Simulation summary

| formula | symmetry | system | functional | remark | result |
|---|---|---|---|---|---|
| TaNi3Al2 | P4/mmm | - | SevenNet-0 (machine-learned potential) | - | elastic stiffness c11 133.7 GPa; elastic stiffness c12 137.0 GPa; elastic stiffness c13 146.5 GPa; elastic stiffness c33 190.8 GPa; elastic stiffness c44 50.25 GPa |
| LaCr2Si2C | P4/mmm | +0.5% uniaxial strain along [001] | SevenNet-0 (machine-learned potential) | without LO-TO splitting | highest-frequency Γ mode without LO–TO splitting 380 cm⁻¹ |
| MnVCo6In4 | C2/m | - | BLYP | - | DOS near EF (about ±0.4 eV) 0.739 states/eV per atom; spin polarisation in the vicinity of the Fermi level 1.01 %; largest on-site spin moment 2.948 μB |
| W2RuIr | I4/mmm | - | vdW-DF3-opt1 | - | DOS near EF (about ±0.2 eV) 0.769 states/eV per atom; average Fermi velocity 5.997 10⁵ m/s |
| CdZnSi2Sb4 | I-4 | - | r2SCAN+SOC | - | volume 29 Å^3/atom |
| HgZn3Te4 | Amm2 | - | LDA+SOC | - | minimum optical phonon frequency ω_min at the Γ point (imaginary modes negative) 23.41 cm⁻¹ |
| RbIr2As2 | I4/mmm | - | PBEsol | - | minimum optical phonon frequency ω_min at the Γ point (imaginary modes negative) 72.79 cm⁻¹ |
| SrAlSi2 | P-3m1 | lattice parameters set to LaAlSi2 values | LDA | doubtful | DOS near EF (about ±0.2 eV) 0.260 states/eV per atom |
| AgCNSe | Pnnm | - | PBEsol | - | volume 22 Å^3/atom |
| In2ZrN2 | R-3m | - | optB88-vdW | - | formation energy per atom -0.8 eV per atom |
| B1 HfC | - | +0.5% uniaxial deformation along [110] | PBEsol | without LO-TO splitting | highest-frequency Γ mode without LO–TO splitting 456 cm⁻¹ |
| GaAl2NP2 | P3m1 | +1% biaxial strain in (0001), no Poisson relaxation | vdW-DF-C09 | doubtful: the gap is so narrow that the bands may be crossed or inverted | computed lowest direct band-gap energy E_dir 0.092 eV |
| In3BN2P2 | P3m1 | - | MACE-MPA-0 (machine-learned potential) | - | formation energy per atom 0.0 eV per atom |
| W2IrRh | P4/mmm | - | PBEsol+DMFT | - | long-time d-shell moment in the paramagnet (maximum over sites) 0.041 μB; max. d-shell μ_inst 1.264 μB; quasiparticle mass enhancement 1.020 |
| InAl2BP4 | P3m1 | - | optB88-vdW | doubtful: it includes the strain energy of another functional's geometry | formation energy per atom -0.3 eV per atom |
| AlBN2 | P-4m2 | ε_biax = -1% in the (001) plane | LDA | - | volume 8 Å^3/atom |